With r2SCAN, we obtain for a sheet of VO2 (remark: doubtful) a density of states N(E) averaged over approximately EF ± 0.2 eV of 0.509 states/eV per atom and a highest spin magnetic moment among all atomic sites of 1.024 Bohr magnetons.
Calculations on rhombohedral Ni3NbLi4O8 [R-3m] with PBE+U yield a unit-cell edge length a of 5.956 Å and a c-axis length of 14.64 Å.